Task: estimate the r2SCAN meta-GGA result for ScNi6As4 (No. 187).
Answer: first-neighbor distance r(Ni–As) 2.28 angstrom and first-neighbor distance r(Sc–As) 2.83 angstrom

Q: What does r2SCAN meta-GGA give for Sr3Pt7Al2 (No. 166)?
A: The computed band gap is 0.0 eV.

Q: What does r2SCAN meta-GGA give for Ca3Si2O7 (P21/c)?
A: The second-order elastic constant C44 is 52.0 GPa, the second-order elastic constant C55 is 63.5 GPa, the second-order elastic constant C66 is 41.4 GPa, the second-order elastic constant C15 is 4.1 GPa, the second-order elastic constant C25 is -6.6 GPa and the second-order elastic constant C35 is 0.3 GPa.

Task: estimate the r²SCAN+rVV10 result for FrGdSe2 (No. 166).
Answer: volume 33 A^3/atom

Task: estimate the r2SCAN meta-GGA result for Er2ZrS5 (Pnma) (remark: 4f levels left out).
Answer: ΔE_hull 11 meV atom⁻¹ and ρ_calc 6.09 g cm⁻³

Task: estimate the r2SCAN meta-GGA result for ZrCo2B2 (No. 11).
Answer: per-atom electron population of the occupied Zr(4d) states 3.0, occupied Zr 4d band centre relative to E_F -3.11 eV, per-atom electron population of the occupied Co(3d) states 7.8, occupied Co 3d band centre relative to E_F -2.16 eV, per-atom electron population of the occupied B(2p) states 2.6 and occupied B 2p band centre relative to E_F -3.94 eV

Q: What does r2SCAN meta-GGA give for YIr3Ge2 (No. 191)?
A: The average net Bader charge per Y atom is 1.90 e, the average net Bader charge per Ir atom is -0.90 e and the average net Bader charge per Ge atom is 0.40 e.

Q: What does r2SCAN meta-GGA give for Nd3BeCrS7 (No. 173)?
A: The B/G is 1.66, the longitudinal sound velocity is 4.89 km/s, the v_t is 2.83 km/s, the Debye-averaged speed of sound is 3.14 km/s, the Θ_D is 336 K and the theoretical minimum κ_L is 0.76 W/m·K.

Q: What does r2SCAN meta-GGA give for InGa2CrS6 (No. 15)?
A: The mean atomic spin moment of chromium including its induced spin density is 3 Bohr magnetons.

Q: What does r²SCAN+U+rVV10 give for TlTi2Br6 (No. 12)?
A: The electron effective mass is 3.70 m_e.

Q: What does HSE06 hybrid DFT give for KMnCl3 (P4/mbm)?
A: The computed E_g^dir is 5.55 eV.

Q: What does r2SCAN meta-GGA give for Sc6SiP2S3 (No. 12)?
A: The interband imaginary permittivity ε″ at 3 eV is 8.0 and the interband imaginary permittivity ε″ at 5 eV is 6.7.

Q: What does r2SCAN meta-GGA give for Sr2W2N5 (No. 12)?
A: The formation energy from the elements is -0.9 eV per atom.

Task: estimate the r2SCAN meta-GGA result for the 121Sb Mössbauer spectrum of Zr10Sn3Sb3 (P-62m).
Answer: Sb Mössbauer shift δ (w.r.t. InSb) 2.12 mm/s, nuclear quadrupole coupling constant of antimony 4.20 mm/s, V_zz(Sb) -9.57 ×10²¹ V/m² and EFG asymmetry parameter η at the Sb site 0.88

Task: estimate the r2SCAN meta-GGA result for V4MoSn (No. 123).
Answer: V_zz(Mo) -4.80 ×10²¹ V/m², EFG asymmetry parameter η at the Mo site 0.00, magnitude of C_Q(Mo) 2.55 MHz, highest Mo NQR frequency 0.766 MHz, V_zz(Sn) -10.5 ×10²¹ V/m² and EFG asymmetry parameter η at the Sn site 0.00

Task: estimate the r2SCAN meta-GGA result for ZrTaC (Pmmn).
Answer: formation energy from the elements -0.6 eV per atom